First-principles data

## FeNiSi2 (P1)
r2SCAN results
remark: the magnetic order is undecided
largest atomic moment: 0.49 μB
magnetisation: 0.00 T
size of the spin polarisation at Fermi level: 0.0 %
lead of parallel spins over the best other order: -2 meV per magnetic atom

## tantalum molybdenum oxide (Ta₂Mo₂O₁₁) (R3̄m, No. 166)
HSE06 results
computed band gap: 4.0 eV

## iron palladium fluoride (FePdF₆) (C2/c, No. 15)
r2SCAN+U results
computed band gap: 0.6 eV

## lithium nickel nitride (Li₂NiN) (P6/mmm, No. 191)
r2SCAN results
volume: 11 Å³/atom

## Y4Ag4O9 (R3m)
r2SCAN results
Debye mean of the sound speeds: 2.67 km/s
highest sound speed in any direction: 6.37 km/s
lowest sound speed in any direction: 1.62 km/s
acoustic impedance of a polycrystal: 29.8 MRayl
least lattice thermal conductivity at 300 K by Cahill's model: 0.81 W/(m K)

## Lu₅Mg₂₄ intermetallic (I4̄3m, No. 217)
r2SCAN results
density: 3.53 g/cm³
energy above competing phases: -3 meV/atom
cohesive energy: 2.19 eV/atom
states at Fermi level: 0.60 per eV per atom

## Sr2CrRuO6 (Fm-3m), double counting: following, kelvin: 600
PBEsol+DMFT at 600 K, paramagnetic results
paramagnet's gap by DMFT: 1.3 eV
paramagnet's largest lasting local moment along one axis by DMFT: 2.8 μB
largest instantaneous local moment along one axis by DMFT: 3.00 μB

## SrCuSi₂O₆ (P4/m, No. 83)
r2SCAN results
volume: 14 Å³/atom

## cesium titanium vanadium bromide (Cs₂TiVBr₆) (P3̄m1, No. 164)
r2SCAN+U+rVV10 results
formation energy: -1.7 eV/atom

## Ba10N5IBr4 (R-3m)
HSE06 results
computed band gap: 1.9 eV

## rubidium silver oxide (RbAgO₂) (Cmcm, No. 63)
r2SCAN+rVV10 results
net magnetic moment: 0.0 μB/atom

## Cd₃Si₁₃P₁₂Cl₁₀ (P3, No. 143)
r2SCAN+rVV10 results
density: 2.67 g/cm³
energy above competing phases: 17 meV/atom
cohesive energy: 3.85 eV/atom

## K₂P₄S₁₁ (P1, No. 1)
HSE06 results
computed least direct gap: 2.74 eV

## lutetium manganese oxide (LuMn₂O₅) (Pbam, No. 55)
r2SCAN+U results
formation energy: -2.6 eV/atom

## ammonia borane (Pmn2₁, No. 31)
PBE results
net magnetic moment: 0.0 μB/atom

## Cu3V4S8 (Cm)
r2SCAN results
remark: the magnetic order is undecided
largest atomic moment: 1.59 μB
magnetisation: 0.00 T

## ScCo2Sn (Fm-3m)
r2SCAN results
density: 7.78 g/cm³
energy above competing phases: -17 meV/atom
cohesive energy: 4.55 eV/atom
states at Fermi level: 0.26 per eV per atom

## PaN2 (P-3m1)
PBEsol results
density: 10.81 g/cm³

## radium barium hafnium oxide (RaBaHf₂O₆) (P6₃/mmc, No. 194)
HSE06 results
computed least direct gap: 4.78 eV

## Cs₆GaBi₃ intermetallic (P2₁/m, No. 11)
HSE06 results
computed least direct gap: 0.82 eV

## Rb3Lu(PO4)2 (P-3m1)
DD-r2SCANH with spin-orbit coupling results
computed band gap: 8.8 eV

## rubidium sodium iron chloride (Rb₂NaFeCl₆) (Fm3̄m, No. 225)
r2SCAN+rVV10 results
formation energy: -1.9 eV/atom

## beryllium manganese oxide (BeMn₂O₄) (Pnma, No. 62)
HSE06 results
largest atomic moment: 3.42 μB
magnetisation: 0.70 T
lead of parallel spins over the best other order: -43 meV per magnetic atom

## lithium beryllium oxide (Li₂Be₂O₃) (I2₁3, No. 199)
HSE06 results
formation energy: -2.4 eV/atom

## lithium beryllium molybdenum oxide (LiBe₂MoO₄) (R3̄m, No. 166)
r2SCAN+U results
largest atomic moment: 1.72 μB
magnetisation: 0.49 T

## platinum telluride (Pt₂Te₃) (R3̄c, No. 167)
optB86b-vdW results
net magnetic moment: 0.0 μB/atom

## CsAg intermetallic (P4₂/nnm, No. 134)
PBE results
volume: 63 Å³/atom

## rubidium auride (Pnma, No. 62)
HSE06 results
computed band gap: 0.8 eV

## Ta4RuC3 (R-3m)
PBE results
volume: 13 Å³/atom

## LaSnF7 (Pmmn), metal: Al
r2SCAN+rVV10 results
reduction limit against Al: 2.15 V
capacity for Al of the first step of reduction: 93 mAh/g

## Y2Pt2AuPb2 (P-4m2)
r2SCAN results
net magnetic moment: 0.0 μB/atom

## Hg3Zn2Te5 (Imm2)
r2SCAN+rVV10 results
bulk modulus: 46 GPa